O diffusion along the coincidence interface of Cu(111) with Ru(0001), matched at 13:12 surface cells, rotated by 16.1°, Ru strained by -2.7% and -2.7%
functional: r²SCAN
remark: this method missed its lab check; an idealized interface; metastable, as the host can rebuild around the defect
substitutional oxygen energy relative to the most stable oxygen state there: 0.32 eV

amorphous mixed oxide of indium, gallium and zinc in the atomic proportions 10:1:1, O atom (bonded to 4 In at 2.03 to 2.50 Å), melt-quench model no. 6, without defects
functional: LAK on r2SCAN geometries
remark: such values missed their lab check; a learned potential made the glass
nuclear quadrupole coupling constant C_Q of ¹⁷O: -2.65 MHz

Ir at the Cu(111)/β-Si3N4(0001) coincidence interface, 1 solute per 0.50 nm², 9:1 surface unit cell match, twist angle 0°, Si3N4 strain -0.3% and -0.3%
functional: RPBE
remark: not checked against measurements; an idealized interface, with no sites tried inside the Si3N4
E_seg,min (from a bulk Cu substitutional site, negative if bound): -0.32 eV

solid Mg(thf)(C5H5)2, molecular solid, C2/c, 2 f.u. per primitive cell
functional: rev-vdW-DF2
remark: this method missed its lab check on differences between like compounds; melting and decomposition are ignored; this method overstates metal-organics' vapor pressures, on average over tenfold; a very soft mode may overstate the entropy and pressure; this functional's sublimation energies depend on the pseudopotentials
log10 vapour pressure (Pa) at 25 °C: -3.9
log10 vapour pressure (Pa) at 75 °C: -0.7
log10 vapour pressure (Pa) at 125 °C: 1.7
log10 vapour pressure (Pa) at 175 °C: 3.5
sublimation point at 1 Torr: 409 K

a-GaZnO (Ga:Zn = 1:5), O atom (neighbours Ga at 1.91 Å (which has 3 O), Zn at 2.00 Å (4 O), Zn at 2.00 Å (4 O), Zn at 2.17 Å (4 O); 2.48 Å from the defect) at an O vacancy (charge 0; the missing O was bonded to 1 Ga and 3 Zn; nearest metals Ga at 1.4 Å, Zn at 1.7 Å, Zn at 2.0 Å, Zn at 2.3 Å and Zn at 3.4 Å)
functional: LAK with a full core hole on r2SCAN geometries
remark: such values missed their lab check; a learned potential made the glass
O K-edge absorption onset shift relative to the same atom without the defect: -0.32 eV
change in oxygen K-edge X-ray absorption centroid energy from that of the same atom without the defect: -0.28 eV

the gas-phase dissociative electron attachment e⁻ + MgCp(OtBu) → Mg(OtBu)⁻ + Cp
functional: PBE0-D3(BJ)//ωB97X-D3(BJ)
remark: not checked against measurements
thermochemical threshold E_th(0 K): 2.18 eV

aqueous conversion of [Mg(C6H4O2)(OH)(H2O)2]⁻ (trigonal bipyramidal, singlet, ligand bound by 2 phenolic O) to [Mg(C6H4O2)(OH)(H2O)]⁻ (tetrahedral, singlet, ligand bound by 2 phenolic O), balanced by liquid water; ligand, in any protonation state: catecholate
functional: PBE0-D3(BJ)/SMD//B3LYP-D4 with no outer waters
remark: not checked against measurements
standard Gibbs energy difference (products − reactants) at 25 °C: 1.5 kJ mol⁻¹

cubic carborundum (#216), N_i at the C-terminated core of the 90° Shockley partial, Burgers vector 1/6⟨112⟩, line along ⟨110⟩, glide plane (111), core structure: glide set, with the double-period reconstruction, one defect per 12.3 Å of line
functional: r²SCAN
remark: not checked against measurements
charge transition level ε(+1/0) at the dislocation core, relative to the bulk VBM: 0.91 eV
Fermi level above the bulk VBM at which the defect in the bulk changes between charge states +3 and +1: 0.54 eV
Fermi level above the bulk VBM at which the defect in the bulk changes between charge states +1 and 0: 0.74 eV

gas-phase ligand exchange Pt(CH3)3Cp + Si2H6 → PtH(CH3)2Cp + CH3SiH2SiH3
functional: r2SCAN-D4//ωB97X-D3(BJ)
remark: not checked against measurements
enthalpy change of the reaction at 298 K: -52.7 kJ mol⁻¹

Zr transport along the coincidence interface of Cu(111) with TaN(0001) of WC type, N-terminated, commensurate 4:3 interface supercell, rotated 30°, TaN strained -0.6%/-0.6%
functional: r²SCAN
remark: this method missed its lab check; an idealized interface; may depend on the cell's width
activation enthalpy of diffusion in the [-101] direction, including any defect formation enthalpy: 1.51 eV
activation enthalpy of diffusion in the [1-21] direction, including any defect formation enthalpy: 1.51 eV
activation energy in the easiest direction minus the bulk value: -0.04 eV
effective boundary activation energy with segregation, Q_gb + E_seg, minus the bulk activation energy (lowest-Q direction): -3.24 eV

amorphous In-Ga-Zn oxide (In:Ga:Zn = 4:1:1), In atom (bonded to 6 O at 2.08 to 2.54 Å), defect-free, quenched sample 7
functional: r2SCAN with semicore states
remark: such values missed their lab check, which had only other elements; a learned potential made the glass
indium-115 quadrupolar coupling C_Q: 231 MHz

gas-phase ligand-exchange reaction TiH2Cl2 + AlH3 → TiH3Cl + AlH2Cl
functional: collision-limit rate theory on ωB97M-V//ωB97X-D3(BJ)
remark: not checked against measurements; no saddle was found, and the real rate may be far lower; the pair may be trapped as a complex
log10 k_∞ at 100 °C (upper limit, k_∞ in cm³ molecule⁻¹ s⁻¹): -14.4
log10 k_∞ at 200 °C (upper limit, k_∞ in cm³ molecule⁻¹ s⁻¹): -13.2
log10 k_∞ at 300 °C (upper limit, k_∞ in cm³ molecule⁻¹ s⁻¹): -12.4
log10 k_∞ at 400 °C (upper limit, k_∞ in cm³ molecule⁻¹ s⁻¹): -11.8

glassy GeSe, reaction Ge-Se + HF → Ge-F + H-Se of one molecule with one Ge-Se bond, for a representative 2.37 Å Ge–Se bond, attacked Ge coordinated by 2 Se and 2 Ge, leaving Se by 2 Ge, Ge–Se–Ge angle 107°
functional: r2SCAN+rVV10
remark: a learned potential made the glass
ZPE(TS) − ZPE(free gas) − ZPE(empty glass): -0.03 eV
ZPE-corrected minus uncorrected reaction energy (both measured from the free gas and the empty glass): 0.01 eV

amorphous InGaZnO4 surface with 6.9 OH groups per nm², band of the symmetric Zn-O stretch of O bonded to Al and two Zn (mixed with the Zn-O stretch of OH bonded to two Zn; In-O stretch of OH bonded to Al and In; one mode per cell) at the reacting site after the step O-AlCl2* + H2O → O-AlCl(OH)* + HCl (earlier: AlCl3 monomer binds at O-H and loses Cl as HCl), in-plane cell area of 1.2 nm²
functional: r2SCAN+rVV10
remark: one small patch, and a learned potential made the glass; noisy force constants; the product may have lower forms; less sure, as it couples to atoms that were held
contribution of the assigned motion to the band: 27 %

amorphous In-Ga-Zn oxide (In:Ga:Zn = 4:2:3), Ga atom (bonded to 4 O; 3.29 Å from the defect) at an O vacancy with one H 2.2 Å away (charge -1; as H on metal; the missing O was bonded to 2 In and 2 Ga; the metals nearest to the vacant site are In at 1.5 Å, Zn at 1.7 Å, In at 2.3 Å, Ga at 2.8 Å and Ga at 3.7 Å)
functional: HSE06 on r2SCAN geometries
remark: such values missed their lab check; a learned potential made the glass; metals trap two of the electrons, and in HSE06 such forms are almost never as stable as charge +1
⁷¹Ga NMR quadrupolar coupling parameter C_Q: -6.0 MHz

amorphous mixed oxide of indium, gallium and zinc in the atomic proportions 2:1:2, O atom (bonded to 1 In, 1 Ga and 2 Zn; 2.51 Å from the defect) at an O vacancy with one H 2.9 Å away (charge -1; as H on metal; the missing O was bonded to 2 Ga and 1 Zn; the metals nearest to the vacant site are In at 2.1 Å, In at 2.1 Å, Zn at 2.2 Å, Zn at 3.3 Å and Ga at 3.4 Å)
functional: r²SCAN
remark: not checked against measurements; a learned potential made the glass; it may ionize in a larger cell; metals trap two of the electrons, and in HSE06 such forms are almost never as stable as charge +1; includes a lasting rearrangement of the glass; without the cell's charged background, about 0.2 eV higher per unit of positive charge; with the core hole its sign may differ
initial-state contribution to the O 1s binding energy shift from the average over O atoms in the defect-free film: 0.22 eV
initial-state chemical shift of the O 1s XPS binding energy from the same atom's defect-free value: 0.01 eV

adsorbed SiCl3 on the Si-terminated (110) surface of Mo3Si at a preadsorbed Si coverage of 5.9 atoms nm⁻², in-plane cell area 1.35 nm²
functional: RPBE//rev-vdW-DF2
remark: the same calculation in rev-vdW-DF2 missed its lab check on clean surfaces
E_form (ref. HCl(g), SiH4(g), H2(g)): -1.62 eV
ΔE_ads relative to the clean surface (positive = weaker adsorption): 0.94 eV

decomposition of surface-bound NH3 to surface-bound NH2 and H on Mo(321) with 6.3 coadsorbed I atoms per nm², in-plane cell area 1.11 nm²
functional: rev-vdW-DF2
remark: not checked against measurements
reaction energy with each species adsorbed separately: -0.70 eV

second intermediate in the aqueous cleavage of the Si-O bond of the SiO2 model cluster SiF3-OSiH3 by H2O2 with no O-O bond scission, 3 further explicit waters, etchant at 1 mol/L, associative path; at this point: adduct
functional: ωB97M-V/SMD//B3LYP-D4
bond order (Wiberg) of the Si–O linkage to the departing fragment: 0.66
IAO net charge q(Si) of the central atom: 2.00 e
charge of the departing O atom in the intrinsic atomic orbital basis: -1.01 e

BOC(CF3)(CHC(CF3)(O)) on the (100) surface of iridium
functional: rev-vdW-DF2
shortest interfacial B–Ir bond, adsorbate B to surface Ir: 2.20 Å
shortest interfacial C–Ir bond, adsorbate C to surface Ir: 2.09 Å
shortest interfacial O–Ir bond, adsorbate O to surface Ir: 2.03 Å
intra-adsorbate B–O bond length: 1.41 Å
length of the longest O-C bond within the adsorbed species: 1.44 Å
longest intra-adsorbate C-C bond length: 1.54 Å

initially clean In0.5Ga0.5As(110) after adsorption of 5.5 Cl atoms per nm², surface area of 1.46 nm² per cell
functional: HSE06//r2SCAN+rVV10
remark: a rebuilt layer, which a real surface needn't reach; r2SCAN+rVV10 missed its lab check on level shifts; the alloy is an ordered stand-in
E_v of the slab relative to E_vac: -6.98 eV
vacuum-aligned CBM energy of the slab: -5.41 eV

ferroelectric orthorhombic hafnium dioxide, Al_Hf-Sc_Hf complex, -1 charge state, S = 1/2, symmetry close to C1
functional: DD-PBE0 on HSE06 geometries
remark: this charge is never the stable one; the electron may be partly the host's own
net unpaired spin on all aluminum atoms combined: -0.01 electrons
net unpaired spin on all hafnium atoms combined: -0.01 electrons
net unpaired spin on all oxygen atoms combined: 1.02 electrons
net unpaired spin on all scandium atoms combined: 0.00 electrons

cubic diamond (carbon), Al_C-Mg_C complex, charge +1, spin 1, about C3v symmetry, nucleus: Al with 9 C at 1.78 to 2.11 Å and 1 Mg at 2.12 Å, part of the defect, 3.63 Å from the atom with the most spin
functional: HSE06
²⁷Al quadrupolar coupling constant: 11.1 MHz
quadrupolar asymmetry parameter η_Q: 0.00
net unpaired spin inside the atomic Voronoi polyhedron: 0.002 electrons
PAW-sphere s spin population of the atom: -0.001 electrons
spin-up minus spin-down p occupation in the atom's PAW sphere: 0.002 electrons
atomic d spin population ρ_d (PAW sphere): 0.002 electrons

monoclinic ZrO2 (P21/c), Sr on Zr's site next to interstitial H, in its lowest form at each charge
functional: HSE06
remark: not checked against measurements
ΔE_f (q = -1, E_F = E_VBM) at a hydrostatic volume change ΔV/V_0 = -1.5%: 310 meV
ΔE_f (q = -1, E_F = E_VBM) at a hydrostatic volume change ΔV/V_0 = +1.5%: -305 meV
formation enthalpy change of the defect in charge state -1 with -2% equibiaxial strain in the (001) plane, Fermi energy at the valence-band edge: 569 meV
formation enthalpy change of the defect in charge state -1 with +2% equibiaxial strain in the (001) plane, Fermi energy at the valence-band edge: -605 meV
ΔE_f (q = -1, E_F = E_VBM) at -1% strain under uniaxial stress along [100]: 149 meV
ΔE_f (q = -1, E_F = E_VBM) at +1% strain under uniaxial stress along [100]: -158 meV

a-InGaO (In:Ga = 1:5), O atom (neighbours Ga at 1.88 Å (which has 4 O), Ga at 1.91 Å (5 O), Ga at 2.07 Å (5 O)), defect-free quenched configuration #3, spectral broadening 1 eV, measured ZnO peak used as the energy calibration standard
functional: r2SCAN with a full core hole
remark: not checked against measurements; a learned potential made the glass
O K-edge absorption cross section at the 1st of 3 peaks: 1.40 Mb
O K-edge absorption cross section at the 2nd of 3 peaks: 0.73 Mb
O K-edge XANES intensity at the top of peak 3 of 3 (as a cross section): 0.42 Mb

gas-phase dissociative electron attachment e⁻ + TeCl(OSiMe3) → Te(OSiMe3) + Cl⁻
functional: ωB97M-V//ωB97X-D3(BJ)
remark: not checked against measurements
thermochemical threshold E_th(0 K): -0.90 eV

Rh(EtCp)(CO)2 adsorbed on Rh(111) precovered with 10.2 H per nm², in-plane cell area 1.57 nm²
functional: optB88-vdW//rev-vdW-DF2
remark: the same calculation in rev-vdW-DF2 missed its lab check on clean surfaces
adsorption energy, with more negative values meaning stronger binding: -3.14 eV

Re_4 cluster adsorbed on the α-cristobalite SiO2(101) surface at a coverage of 4.9 single silanols/nm²
functional: r2SCAN+rVV10
remark: this method missed its lab check; reactions weren't searched for, so a lower one may exist
energy of the surface-bond-breaking configuration relative to the lowest-energy intact configuration: -2.23 eV

initially clean Cu(111) surface with Cl at a coverage of 18.2 × 10¹⁴ cm⁻², recoil ejection of Cl from the surface, primary knock-on atom Cl in the topmost position, 2 Cl–Cu bonds to the slab, directed along the normal toward vacuum, 0.66 nm² cell, 0 K
functional: r2SCAN+rVV10 on r2SCAN geometries
remark: the same calculation in r2SCAN missed its lab check on differences between elements' cohesive energies
ΔE for removal of neutral Cl to infinity (all atoms frozen): 3.96 eV

a-InZnO (In:Zn = 2:1), In atom (bonded to 5 O; 2.82 Å from the defect) at interstitial H (charge -1; as a hydroxyl; nearest metals Zn at 2.4 Å, Zn at 2.6 Å, In at 2.7 Å, In at 2.8 Å and In at 2.8 Å)
functional: LAK on r2SCAN geometries
remark: such values missed their lab check, which had only other elements; a learned potential made the glass; it may ionize in a larger cell; metals trap two of the electrons, and in HSE06 such forms are almost never as stable as charge +1
indium-115 quadrupolar coupling C_Q: -93 MHz

adsorbate-free β-Si3N4(0001), Si atom (bonded to 2 H and 2 N, and to N of the surface) of intact adsorbed SiH2(NEt2)2, adsorption density 0.67 nm⁻²
functional: PBEsol ΔSCF on r2SCAN+rVV10 geometries
remark: its lab check passed, but had no case like this; the surface is metastable, as it has a lower form; partly dissociated, with a bond stretched by over 18%; at best metastable, as a reacted form is lower
Si 2p3/2 binding energy (referenced to the vacuum level of the adsorbate-free surface, calibrated to one measured line): 106.67 eV
Si 2p3/2 binding energy shift relative to the substrate peak: -0.06 eV

SiHCl3* scission to SiCl3* + H* on Si-terminated IrSi (011) (axis convention b < a < c) precovered by 5.1 F nm⁻², in-plane cell area 1.57 nm²
functional: rev-vdW-DF2
d(Si–H) at the transition state for the bond being cleaved: 1.68 Å
modulus of the imaginary harmonic frequency of the transition structure on a rigid slab: 117 cm⁻¹
q_ads(TS), net Bader charge: 0.14 e
ZPE correction to E_a,fwd: -0.02 eV